First-principles data

cesium aluminum tungstate in P-3m1
functional: r2SCAN shifted to the HSE06 gap
threshold energy for direct absorption of 1 per micrometer: 6.40 eV
calculated optical absorption onset relative to Eg: 0.10 eV
threshold energy for direct absorption of 10 per micrometer: 6.53 eV
α_direct at λ = 589 nm: 0.00 per μm
photovoltaic efficiency limit of a 0.5 μm film from direct optical transitions: 0.0 %

BaCaB2O5 in P2_1/c
functional: r2SCAN shifted to the HSE06 gap
threshold energy for direct absorption of 1 per micrometer: 6.83 eV
calculated optical absorption onset relative to Eg: 0.55 eV
threshold energy for direct absorption of 10 per micrometer: 7.65 eV
α_direct at λ = 589 nm: 0.00 per μm
photovoltaic efficiency limit of a 0.5 μm film from direct optical transitions: 0.0 %

sodium calcium vanadium chloride Na2CaVCl6 in R3
functional: r2SCAN+U shifted to the HSE06 gap
threshold energy for direct absorption of 1 per micrometer: 4.51 eV
calculated optical absorption onset relative to Eg: 0.10 eV
threshold energy for direct absorption of 10 per micrometer: 6.84 eV
α_direct at λ = 589 nm: 0.00 per μm
photovoltaic efficiency limit of a 0.5 μm film from direct optical transitions: 0.0 %

GdDyBr6 in C2
functional: r2SCAN+rVV10 shifted to the HSE06 gap
remark: 4f levels left out
threshold energy for direct absorption of 1 per micrometer: 4.88 eV
calculated optical absorption onset relative to Eg: 0.23 eV
threshold energy for direct absorption of 10 per micrometer: 5.77 eV
α_direct at λ = 589 nm: 0.00 per μm
photovoltaic efficiency limit of a 0.5 μm film from direct optical transitions: 0.0 %